Computed values

| Compound | Case | Functional | Remark | Length of the shortest carbon–hydrogen bond [Å] | C-H bond length (max) [Å] | Length of the C–N bond [Å] | Vertical distance above the highest heavy atom of the adsorbate-free surface [Å] |
|---|---|---|---|---|---|---|---|
| Si(100)-(2×1), with one F on each dimer atom | C atom (in C9H17HfN2; bonded to 3 H and N; one of 4 alike) of reacted HfCp(NMe2)3 (split into C9H17FHfN2 (with F from the slab, with no bond to the surface) and C2H6N (on Si)), coverage 0.85 per nm² | r2SCAN+rVV10 | other products may be lower | 1.09 | 1.10 | 1.44 | 2.9 |
| hydroxylated α-Al2O3(0001), with 5.1 terminal OH and 5.1 bridging OH per nm² | C atom (in C9H24HfN3; bonded to 3 H and N; one of 3 alike) of the adsorbed product of the step O-H* + Hf(NEtMe)4 → O-Hf(NEtMe)3* + HNEtMe, coverage 0.73 per nm² | r2SCAN+rVV10 | the product may have lower forms | 1.09 | 1.10 | 1.45 | 2.8 |